harmonic transition-state theory on r²SCAN+rVV10//rev-vdW-DF2 gives the reaction Ru(dmbd)(CO)3* + O* → Ru(CO)3* + CH3C(CH2)C(CH2)(CH3)O* on Ru(0001) (dmbd: 2,3-dimethylbutadiene) (remark: the same calculation in rev-vdW-DF2 missed its lab check on barriers; a ligand is bound by another atom than usual; only an estimate, as no saddle converged) a log₁₀(k_1/s⁻¹), forward step, per site with θ = 1 for each adsorbed reactant, T = 200 °C of -10.4, a log₁₀(k_1/s⁻¹), forward step, per site with θ = 1 for each adsorbed reactant, T = 300 °C of -6.0 and a log₁₀(k_1/s⁻¹), forward step, per site with θ = 1 for each adsorbed reactant, T = 400 °C of -2.9.
harmonic transition-state theory on optB88-vdW//rev-vdW-DF2 gives decomposition of adsorbed MoO2(CH3)Cl to adsorbed MoO2Cl and adsorbed CH3 on the Mo(111) surface (remark: the same calculation in rev-vdW-DF2 missed its lab check on barriers) a 200 °C forward rate constant, log10(k/s⁻¹) of 12.7, a 300 °C forward rate constant, log10(k/s⁻¹) of 12.7, a 400 °C forward rate constant, log10(k/s⁻¹) of 12.8 and a base-10 logarithm of the per-site reverse rate constant in s⁻¹ at 300 °C and unit coverages of 9.4.
harmonic transition-state theory on r²SCAN+rVV10//rev-vdW-DF2 predicts that CCHCHCCCHCC* → CCHCHCCCHC* + C* on Ir(211) (remark: the same calculation in rev-vdW-DF2 missed its lab check on barriers) has a 200 °C forward rate constant, log10(k/s⁻¹) of -1.3, a 300 °C forward rate constant, log10(k/s⁻¹) of 1.3, a 400 °C forward rate constant, log10(k/s⁻¹) of 3.2 and a base-10 logarithm of the per-site reverse rate constant in s⁻¹ at 300 °C and unit coverages of -0.8.
harmonic transition-state theory on optB88-vdW//rev-vdW-DF2 gives the reaction Al(CH3CH(CH3)O)Cl* → Al(CH3CH(CH3)O)* + Cl* on Al-terminated γ-TiAl(110) (remark: the same calculation in rev-vdW-DF2 missed its lab check on barriers) a 200 °C forward rate constant, log10(k/s⁻¹) of 4.0, a 300 °C forward rate constant, log10(k/s⁻¹) of 5.7, a 400 °C forward rate constant, log10(k/s⁻¹) of 6.8 and a base-10 logarithm of the per-site reverse rate constant in s⁻¹ at 300 °C and unit coverages of 12.3.
harmonic transition-state theory on optB88-vdW//rev-vdW-DF2 gives surface decomposition of CNH2* to CNH* + H* on the Al termination of θ-CuAl2(001) (remark: the same calculation in rev-vdW-DF2 missed its lab check on barriers) a 200 °C forward rate constant, log10(k/s⁻¹) of 2.3, a 300 °C forward rate constant, log10(k/s⁻¹) of 4.2, a 400 °C forward rate constant, log10(k/s⁻¹) of 5.6 and a base-10 logarithm of the per-site reverse rate constant in s⁻¹ at 300 °C and unit coverages of 2.8.
harmonic transition-state theory on optB88-vdW//rev-vdW-DF2 gives the MoSi2(10-11) surface reaction SiFI* → SiI* + F* (hexagonal crystal structure, Si-terminated slab) (remark: the same calculation in rev-vdW-DF2 missed its lab check on barriers; the surface itself rearranges) a 200 °C forward rate constant, log10(k/s⁻¹) of 6.3, a 300 °C forward rate constant, log10(k/s⁻¹) of 7.4 and a 400 °C forward rate constant, log10(k/s⁻¹) of 8.1.
harmonic transition-state theory on r²SCAN+rVV10//rev-vdW-DF2 gives the surface reaction CHCHCHC(CH)CHC* + O* ⟶ CCHCHC(CH)CHC* + OH* on the Rh(111) slab (remark: the same calculation in rev-vdW-DF2 missed its lab check on barriers; the slab's lower magnetic state isn't used) a log₁₀(k_1/s⁻¹), forward step, per site with θ = 1 for each adsorbed reactant, T = 200 °C of -1.7, a log₁₀(k_1/s⁻¹), forward step, per site with θ = 1 for each adsorbed reactant, T = 300 °C of 1.0, a log₁₀(k_1/s⁻¹), forward step, per site with θ = 1 for each adsorbed reactant, T = 400 °C of 2.8 and a base-10 logarithm of the per-site reverse rate constant in s⁻¹ at 300 °C and unit coverages of 1.1.
harmonic transition-state theory on r²SCAN+rVV10//rev-vdW-DF2 predicts that the fragmentation of adsorbed Al(CH3)2 into Al(CH3) and CH3 adspecies on Al-terminated Al3Ti(110) (remark: the same calculation in rev-vdW-DF2 missed its lab check on barriers; no saddle, as the path falls straight to the products) has a 200 °C forward rate constant, log10(k/s⁻¹) of 12.3, a 300 °C forward rate constant, log10(k/s⁻¹) of 12.3, a 400 °C forward rate constant, log10(k/s⁻¹) of 12.3 and a base-10 logarithm of the per-site reverse rate constant in s⁻¹ at 300 °C and unit coverages of 12.0.